Calculated properties

crystal	symmetry	case	theory	remark	result
BaAu2AgGa	I-4m2	neutral Ga vacancy, 25-atom cell	r2SCAN+SOC	-	electronic density of states near the Fermi level (within about 0.4 eV) 0.408 states/eV per atom
ZrMnPt<sub>2</sub>	I4/mmm, no. 139	Al at the Pt position, 1 in 16	r²SCAN	-	electronic density of states near the Fermi level (within about 0.4 eV) 0.589 states/eV per atom; spin polarization around the Fermi energy -34.36 %; net spin magnetic moment per cell 32.44 Bohr magnetons; maximum site-projected spin moment 4.062 Bohr magnetons
Ba3CaIr2O9	P-3m1	-	HISS	-	electronic density of states near the Fermi level (within about 0.4 eV) 0.013 states/eV per atom; maximum site-projected spin moment 1.062 Bohr magnetons
Hf5Ge3N	P63/mcm	neutral Hf vacancy (17-fold site), 36-atom cell	GGA-PBEsol	-	electronic density of states near the Fermi level (within about 0.4 eV) 0.438 states/eV per atom
SbRh<sub>3</sub>	Pm-3m, no. 221	-	OFR2	-	electronic density of states near the Fermi level (within about 0.4 eV) 0.748 states/eV per atom
Pt<sub>4</sub>GeSi	P4/mmm, no. 123	-	GGA-PBEsol	-	electronic density of states near the Fermi level (within about 0.4 eV) 0.268 states/eV per atom
TaVN	P3m1, no. 156	-	HSEsol	-	electronic density of states near the Fermi level (within about 0.4 eV) 0.414 states/eV per atom
TaNbC	P3m1, no. 156	neutral antisite Ta on the Nb sublattice, 27-atom cell	GGA-PBEsol	-	electronic density of states near the Fermi level (within about 0.4 eV) 0.361 states/eV per atom
α′-Ag<sub>3</sub>In	-	Ga at the In position, 1 in 8	r²SCAN	doubtful	electronic density of states near the Fermi level (within about 0.4 eV) 0.316 states/eV per atom
VPd<sub>2</sub>Zn	P4/mmm, no. 123	neutral vanadium vacancy, 32-atom cell	GGA-PBEsol	-	electronic density of states near the Fermi level (within about 0.4 eV) 0.703 states/eV per atom
MgLaRh<sub>4</sub>	F-43m, no. 216	-	GGA-PBEsol	-	electronic density of states near the Fermi level (within about 0.4 eV) 0.980 states/eV per atom
Ti<sub>2</sub>IrCo<sub>2</sub>PtAl<sub>2</sub>	P-4m2, no. 115	Fe at the Co position (site 2 of 2), 12.5% Fe	GGA-PBEsol	-	electronic density of states near the Fermi level (within about 0.4 eV) 0.588 states/eV per atom; spin polarization around the Fermi energy 19.07 %; net spin magnetic moment per cell 8.553 Bohr magnetons; maximum site-projected spin moment 1.254 Bohr magnetons
PtBiSe	P2<sub>1</sub>3, no. 198	-	r²SCAN	-	electronic density of states near the Fermi level (within about 0.4 eV) 0.413 states/eV per atom
Ru<sub>6</sub>GeSi<sub>5</sub>	Pmmm, no. 47	neutral Ru vacancy (14-fold site), 24-atom cell	BLYP	-	electronic density of states near the Fermi level (within about 0.4 eV) 0.285 states/eV per atom
Hf<sub>2</sub>CoAl<sub>8</sub>	Cmmm, no. 65	Pb at the Al position (site 1 of 3), 1 in 24	SOGGA	-	electronic density of states near the Fermi level (within about 0.4 eV) 0.392 states/eV per atom
Y<sub>4</sub>ScSiTe<sub>5</sub>	C2/m, no. 12	-	rev-vdW-DF2	-	electronic density of states near the Fermi level (within about 0.4 eV) 0.257 states/eV per atom
La<sub>3</sub>NiBi	R-3m, no. 166	-	GGA-PBEsol	-	electronic density of states near the Fermi level (within about 0.4 eV) 1.149 states/eV per atom
TiAu<sub>2</sub>	I4/mmm, no. 139	Pd at the Au position, 1 in 18	GGA-PBEsol	-	electronic density of states near the Fermi level (within about 0.4 eV) 0.683 states/eV per atom; spin polarization around the Fermi energy 12.01 %; net spin magnetic moment per cell 1.559 Bohr magnetons; maximum site-projected spin moment 0.192 Bohr magnetons
D88 Zr<sub>5</sub>Si<sub>3</sub>	-	Cd at the Zr position (15-fold site), 1 in 20	r2SCAN+SOC	-	electronic density of states near the Fermi level (within about 0.4 eV) 0.499 states/eV per atom
TaMo<sub>3</sub>S<sub>7</sub>Se	P3m1, no. 156	neutral antisite Se on the S sublattice (site 3 of 7), 48-atom cell	SCAN+rVV10	-	electronic density of states near the Fermi level (within about 0.4 eV) 0.183 states/eV per atom
Hf<sub>4</sub>Co<sub>7</sub>Ge<sub>6</sub>	Im-3m, no. 229	vanadium at the Co position (6-fold site), 14.3% V	HSE06	doubtful: the average over energy may be far from the value at the Fermi level itself, and can even change the other way	electronic density of states near the Fermi level (within about 0.4 eV) 0.482 states/eV per atom
Sr<sub>2</sub>Au<sub>4</sub>Ge<sub>3</sub>Sb	C222, no. 21	-	r²SCAN	-	electronic density of states near the Fermi level (within about 0.4 eV) 0.360 states/eV per atom
Zr2Pt2Se7Te	P3m1	-	HSE06+D3(BJ)	-	electronic density of states near the Fermi level (within about 0.4 eV) 0.106 states/eV per atom
rock-salt ZrN	-	Pd at the Zr position, 1 in 16	HSE06	-	electronic density of states near the Fermi level (within about 0.4 eV) 0.257 states/eV per atom